Computed values

| Formula | Method | Result |
|---|---|---|
| (100) B20 ruthenium monosilicide surface | r2SCAN | γ_surf 2.27 J/m^2 |
| InAs(110)/CuInSe₂(110) interface | r2SCAN+rVV10 | interface separation energy 1.21 J/m^2; shortest film–substrate distance 2.34 Å; interfacial dipole shift -0.237 eV |
| 1L-CH/1L-MoSe₂ | r2SCAN+rVV10 with HSE06 band edges | ΔEc (CH relative to MoSe₂) 2.74 eV |
| InAs₁₋ₓPₓ (x = 0.375)/InₓAl₁₋ₓAs (x = 0.8125) interface on InAs₀.₆₂₅P₀.₃₇₅(001) | HSE06 + SOC | ΔEc (In₀.₈₁₂₅Al₀.₁₈₇₅As relative to InAs₀.₆₂₅P₀.₃₇₅) 0.0781 eV; ΔEv (InAs₀.₆₂₅P₀.₃₇₅ relative to In₀.₈₁₂₅Al₀.₁₈₇₅As) -0.0391 eV; theoretical bandgap of InAs₀.₆₂₅P₀.₃₇₅ 0.672 eV; theoretical bandgap of In₀.₈₁₂₅Al₀.₁₈₇₅As 0.711 eV |